First-principles data

Task: estimate the r2SCAN result for TaV₂Rh₃Ni₆ [C2/m] (+1.5% equibiaxial strain in (100)).
Answer: longest distance from Ta to its first shell of neighbours 2.647 Å and strain normal to the (100) plane -1.081 %

Q: What does r²SCAN+rVV10 give for NiTa₂Cl₁₂ [P-1]?
A: The longest distance from Ta to its first shell of neighbours is 2.473 Å.

Q: What does r2SCAN give for TaNiPt [C2/m] (at 6 GPa)?
A: The longest distance from Ta to its first shell of neighbours is 2.803 Å and the change in volume is -2.346 %.

Q: What does r2SCAN give for yttrium tantalate [Cmc2₁] (under uniaxial strain of -3% in the [001] direction)?
A: The longest distance from Ta to its first shell of neighbours is 2.104 Å and the mean transverse strain is 0.730 %.

Q: What does r2SCAN give for Ta₅Ru [C2/m] (-1% equibiaxial strain in (001))?
A: The longest distance from Ta to its first shell of neighbours is 3.345 Å and the strain normal to the (001) plane is 0.983 %.

Task: estimate the r2SCAN result for MoTa₂Nb₄ [C2/m] (at 3 GPa).
Answer: longest distance from Ta to its first shell of neighbours 3.338 Å and change in volume -1.486 %

Task: estimate the r2SCAN result for TaCu₆Al₅ [Cmmm] (+1.6% equibiaxial strain in (001)).
Answer: longest distance from Ta to its first shell of neighbours 3.064 Å and strain normal to the (001) plane -2.668 %

Q: What does r2SCAN give for Ta6V2Pd [Immm] (+1.5% uniaxial strain along [010])?
A: The longest distance from Ta to its first shell of neighbours is 3.297 Å and the mean transverse strain is -0.485 %.

Q: What does r²SCAN+D3(BJ) give for VSn₂TaTe₇Se [Pm] (at 8 GPa)?
A: The longest distance from Ta to its first shell of neighbours is 2.748 Å and the change in volume is -15.15 %.

Task: estimate the HSE06+D3 result for Ta2Se5 [Pmmn] (-2% biaxial strain in the (001) plane).
Answer: longest distance from Ta to its first shell of neighbours 2.623 Å and strain normal to the (001) plane 1.662 %

Task: estimate the HSE06 result for BaTa2S6 [C2/m] (+2% biaxial strain in the (100) plane).
Answer: longest distance from Ta to its first shell of neighbours 2.670 Å and strain normal to the (100) plane -1.393 %

Task: estimate the r²SCAN+D3(BJ) result for TaWMo₂S₈ [Cm] (-1.2% equibiaxial strain in (100)).
Answer: longest distance from Ta to its first shell of neighbours 2.434 Å and strain normal to the (100) plane 0.398 %

Q: What does r2SCAN give for Sn2Ta2O7 [C2/m] (+1% biaxial strain in the (001) plane)?
A: The longest distance from Ta to its first shell of neighbours is 1.956 Å and the strain normal to the (001) plane is -1.044 %.

Task: estimate the r2SCAN result for Y₃TaO₇ [Cmcm].
Answer: longest distance from Ta to its first shell of neighbours 1.992 Å

Q: What does r2SCAN give for Ta2Al3 [Cmcm] (at 10 GPa)?
A: The longest distance from Ta to its first shell of neighbours is 3.017 Å and the change in volume is -5.514 %.

Q: What does r2SCAN give for TaNb₃Co₄P₄ [Pm] (at 3 GPa)?
A: The longest distance from Ta to its first shell of neighbours is 2.981 Å and the change in volume is -1.121 %.

Q: What does r2SCAN give for Ta₃Mo₅ [Imm2] (+1% equibiaxial strain in (100))?
A: The longest distance from Ta to its first shell of neighbours is 3.275 Å and the strain normal to the (100) plane is -0.652 %.

Task: estimate the r²SCAN+D3(BJ) result for TaPtSe₄ [P2/m] (at 0.5 GPa).
Answer: longest distance from Ta to its first shell of neighbours 2.601 Å and change in volume -1.485 %

Task: estimate the r2SCAN result for TaMo₃ [Immm].
Answer: longest distance from Ta to its first shell of neighbours 2.789 Å

Q: What does r2SCAN give for Ti₂TaNbCo₄Al₄ [Cm] (+1.5% equibiaxial strain in (001))?
A: The longest distance from Ta to its first shell of neighbours is 2.975 Å and the strain normal to the (001) plane is -1.507 %.

Q: What does r2SCAN give for HfTaNb4B8 [C2/m] (+2.25% biaxial strain in the (001) plane)?
A: The longest distance from Ta to its first shell of neighbours is 2.530 Å and the strain normal to the (001) plane is -0.829 %.

Task: estimate the r2SCAN result for TaNb₂VN₄ [Pmm2] (at 9 GPa).
Answer: longest distance from Ta to its first shell of neighbours 2.164 Å and change in volume -2.505 %

Q: What does r2SCAN give for TaV₂ [Cmmm] (under uniaxial strain of +1.6% in the [100] direction)?
A: The longest distance from Ta to its first shell of neighbours is 3.127 Å and the mean transverse strain is -0.631 %.

Task: estimate the r2SCAN result for HfTa₄C₃N [Cm] (under uniaxial strain of -0.5% in the [100] direction).
Answer: longest distance from Ta to its first shell of neighbours 2.253 Å and mean transverse strain 0.127 %